| compound | space group | system | method | Ta-site substitutional solution enthalpy of Au [eV] | Ta-site substitutional solution enthalpy of Au at solute saturation [eV] | Au_Ta defect relaxation volume ΔV_rel [Å^3] |
|---|---|---|---|---|---|---|
| beta-Ta | P42/mnm | dilute Au solute | r2SCAN | -0.62 | -0.14 | -3.0 |